Simulation summary

a-Ga-Zn-O (cation ratio Ga:Zn = 1:1), Ga atom (bonded to 4 O; 3.00 Å from the defect) at interstitial H (charge -1; as H on metal; nearest metals Zn at 1.6 Å, Zn at 1.9 Å, Ga at 2.2 Å, Ga at 3.0 Å and Ga at 3.1 Å) | r²SCAN (remark: such values missed their lab check; a learned potential made the glass; usually not the lowest form at this charge; the sign means little, as η is near 1) | C_Q(⁷¹Ga) 12.9 MHz | quadrupolar asymmetry 0.92
a-Si3N4 with 4.3 NH2/nm² and 4.3 NH/nm², reaction Ta(NtBu)(NMe2)3 → TaC10H27N4* (in which the surface's N-Si bond parts; Ta(NtBu)(NMe2)3 = (tert-butylimido)tris(dimethylamido)tantalum), 1.16 nm² cell | r²SCAN+rVV10 (remark: this method missed its lab check on barriers; crowded by its periodic images; its edge-sharing tetrahedra may be unusually reactive; one patch of a glass that a learned potential made; the slab has a lower form) | activation energy from the adsorbed state 1.24 eV